r2SCAN predicts that Hg3Te2Cl2 (No. 199) has a r2SCAN electronic dielectric constant of 6.84.
r2SCAN+rVV10 predicts that CuLiSb2S4 (No. 11) has a crystal density of 4.33 g/cm³, an energy above the lowest-energy combination of other phases of 7 meV/atom and a crystal binding energy relative to isolated atoms of 3.51 eV atom⁻¹.
r2SCAN gives CsIClF (No. 8) a net magnetization of 0.00 Bohr magnetons per atom.
a fit to the RPA's screening (on r2SCAN's bands) predicts that Ga2Rb2As2O7 (No. 164) has a screening wave vector of 1.29 Å⁻¹.